PBEsol ΔSCF on r2SCAN geometries run on monoclinic HfO2, nitrogen atom occupying an oxygen lattice site complexed with a barium atom occupying a hafnium lattice site (NO–BaHf), charge +3, on the O site with 3 Hf at 2.04 to 2.14 Å, atom: Ba with 9 O at 2.31 to 3.19 Å and 1 N at 2.82 Å, part of the defect (remark: such values missed their lab check, which had only other elements) finished: Ba 3d XPS chemical shift vs. Ba on the Hf site (q = -2) = 2.97 eV